With HSE, we obtain for PZT 50/50 (space group Cm, monoclinic) a min. Ti–1NN distance of 1.809 Å and a largest Ti–ligand distance in the first coordination shell of 1.962 Å.
With r²SCAN, we obtain for AlGa<sub>3</sub>TiO<sub>8</sub> (space group Cm, monoclinic) a min. Ti–1NN distance of 1.914 Å and a largest Ti–ligand distance in the first coordination shell of 1.981 Å.